DFT results

Calculations on Y4AlGaSn4 in Pmmm (1 + 1 superlattice) with r2SCAN yield a mean separation ⟨d⟩ between aluminum and its 8 closest neighbors of 3.057 Å. With PBEsol, we obtain for FeRuAlP in Pmm2 (2 + 2 superlattice) a mean separation ⟨d⟩ between aluminum and its 8 closest neighbors of 2.532 Å.